## tetragonal YFeSi (space group P4/nmm, No. 129)
r2SCAN results
largest atom-resolved magnetic moment: 2.76 Bohr magnetons
μ0M: 0.63 T
magnitude of the spin polarisation P at the Fermi energy: 20 %
FM stabilisation energy against the most favourable competing order: 7 meV per magnetic atom

## orthorhombic Fe5Ni5Si6 (space group Amm2, No. 38)
r2SCAN results
largest atom-resolved magnetic moment: 2.40 Bohr magnetons
μ0M: 0.00 T
magnitude of the spin polarisation P at the Fermi energy: 0.00 %
FM stabilisation energy against the most favourable competing order: -37 meV per magnetic atom

## orthorhombic VCu2Bi (space group Pmm2, No. 25)
r2SCAN+rVV10 results
remark: the magnetic order is undecided
largest atom-resolved magnetic moment: 1.86 Bohr magnetons
μ0M: 0.00 T
magnitude of the spin polarisation P at the Fermi energy: 1 %

## rhombohedral CaCu3GeTc3O12 (space group R-3, No. 148)
r2SCAN+U results
largest atom-resolved magnetic moment: 1.49 Bohr magnetons
μ0M: 0.00 T
FM stabilisation energy against the most favourable competing order: -159.5 meV per magnetic atom

## triclinic CuNi9O10 (space group P-1, No. 2)
r2SCAN+U results
largest atom-resolved magnetic moment: 1.66 Bohr magnetons
μ0M: 0.06 T

## trigonal Cr3O8 (space group P-3, No. 147)
r2SCAN+U results
remark: the magnetic order is undecided
largest atom-resolved magnetic moment: 1.68 Bohr magnetons
μ0M: 0.15 T
FM stabilisation energy against the most favourable competing order: 0.0 meV per magnetic atom

## tetragonal Sr2Fe3O6Se (space group I-42m, No. 121)
HSE06 results
largest atom-resolved magnetic moment: 3.72 Bohr magnetons
μ0M: 0.00 T
FM stabilisation energy against the most favourable competing order: -313 meV per magnetic atom

## rhombohedral LaMoO3 (space group R-3c, No. 167)
r2SCAN+U results
largest atom-resolved magnetic moment: 1.64 Bohr magnetons
μ0M: 0.00 T
FM stabilisation energy against the most favourable competing order: -102 meV per magnetic atom

## cubic VWCu2 (space group F-43m, No. 216)
r2SCAN results
remark: the magnetic order is undecided
largest atom-resolved magnetic moment: 0.41 Bohr magnetons
μ0M: 0.00 T
magnitude of the spin polarisation P at the Fermi energy: 0.00 %
FM stabilisation energy against the most favourable competing order: -1 meV per magnetic atom

## Co3TiS5 (space group P-3m1)
r2SCAN+rVV10 results
largest atom-resolved magnetic moment: 1.99 Bohr magnetons
μ0M: 0.00 T
magnitude of the spin polarisation P at the Fermi energy: 0.00 %

## trigonal ScTa3Fe6Co2 (space group P3m1, No. 156)
r2SCAN results
largest atom-resolved magnetic moment: 2.53 Bohr magnetons
μ0M: 1.12 T
magnitude of the spin polarisation P at the Fermi energy: 4 %
FM stabilisation energy against the most favourable competing order: 12.3 meV per magnetic atom

## monoclinic Ni2IrO5 (space group C2/c, No. 15)
r2SCAN+U results
largest atom-resolved magnetic moment: 1.52 Bohr magnetons
μ0M: 0.29 T
magnitude of the spin polarisation P at the Fermi energy: 7 %
FM stabilisation energy against the most favourable competing order: 18 meV per magnetic atom

## monoclinic CsKFe2VO5(PO4) (space group C2/m, No. 12)
r2SCAN+U results
largest atom-resolved magnetic moment: 3.96 Bohr magnetons
μ0M: 0.00 T
FM stabilisation energy against the most favourable competing order: -29.6 meV per magnetic atom

## tetragonal TcClF3 (space group P-421m, No. 113)
r2SCAN+rVV10 results
largest atom-resolved magnetic moment: 1.62 Bohr magnetons
μ0M: 0.00 T
FM stabilisation energy against the most favourable competing order: -55 meV per magnetic atom

## tetragonal Co3Ga4 (space group P4/mmm, No. 123)
r2SCAN results
largest atom-resolved magnetic moment: 1.09 Bohr magnetons
μ0M: 0.00 T
magnitude of the spin polarisation P at the Fermi energy: 0.00 %
FM stabilisation energy against the most favourable competing order: -31 meV per magnetic atom

## orthorhombic Mn5ZnN2 (space group Cmmm, No. 65)
r2SCAN results
largest atom-resolved magnetic moment: 3.18 Bohr magnetons
μ0M: 0.00 T
magnitude of the spin polarisation P at the Fermi energy: 0.00 %
FM stabilisation energy against the most favourable competing order: -77 meV per magnetic atom